First-principles data

At the AM05 level, MoPd3 (space group R-3m) (+2.25% shear strain between [1-100] and [11-20]) shows a DOS near EF (about ±0.2 eV) of 1.027 states/eV per atom and an avg. Fermi velocity vF of 3.888 10⁵ m/s.

According to r²SCAN, TiRh3 (space group Pm-3m) has a DOS near EF (about ±0.2 eV) of 0.851 states/eV per atom and an avg. Fermi velocity vF of 4.327 10⁵ m/s.

At the SCAN level, BaAu2Al3 (space group P6/mmm, No. 191) shows a DOS near EF (about ±0.2 eV) of 0.365 states/eV per atom.

According to OFR2, AgLaSn (space group P63/mmc) has a DOS near EF (about ±0.2 eV) of 0.248 states/eV per atom.

At the HSE03 level, BaAl (space group Pm-3m) (on the lattice of BaMg) shows a DOS near EF (about ±0.2 eV) of 0.753 states/eV per atom and an avg. Fermi velocity vF of 5.770 10⁵ m/s.

At the MS1 level, In2YSi2 (space group I4/mmm, No. 139) shows a DOS near EF (about ±0.2 eV) of 0.519 states/eV per atom.

At the r2SCAN+rVV10 level, VSnS2Se2 (space group P-3m1, No. 164) shows a DOS near EF (about ±0.2 eV) of 0.278 states/eV per atom, a spin polarisation near the Fermi level of 86.12 % and a maximum site-projected spin moment of 1.388 μ_B.

At the HSE06 level, Mo2H (space group C2/m, No. 12) (on the lattice of V2H) shows a DOS near EF (about ±0.2 eV) of 0.535 states/eV per atom and an avg. Fermi velocity vF of 6.518 10⁵ m/s.

According to HSE06, NiGe (nickel germanide) (space group P6/mmm, No. 191) has a DOS near EF (about ±0.2 eV) of 0.451 states/eV per atom and a relative energy vs. the Pnma polymorph of 116.0 meV atom⁻¹.

According to HSE06, AgAl4 (space group R-3m, No. 166) has a DOS near EF (about ±0.2 eV) of 0.254 states/eV per atom.

At the mBEEF level, CaF2-type platinum dialuminide (+3.38% shear strain between [001] and [110]) shows a DOS near EF (about ±0.2 eV) of 0.377 states/eV per atom, an avg. Fermi velocity vF of 10.24 10⁵ m/s, an energy relative to the unstrained structure of 3.388 meV atom⁻¹ and a tangential stress of 1.803 GPa.

At the HSE06 level, ordered VW0.5Mo0.5 (space group Fm-3m, No. 225) (at 6 GPa) shows a DOS near EF (about ±0.2 eV) of 0.601 states/eV per atom and an avg. Fermi velocity vF of 7.327 10⁵ m/s.